Computed values

- intermetallic WRh2(0 0 1) (space group I4_1/amd), thickness t = 5.7 Å: SG4 (remark: doubtful: it includes the strain energy of another functional's geometry) surface energy 3.76 J/m²
- nickel selenide (NiSe2), neutral Ni on the Se site in a sheet, Se-rich limit, 36-atom supercell: r2SCAN+SOC (remark: doubtful: it includes the strain energy of another functional's geometry) defect formation energy 2.52 eV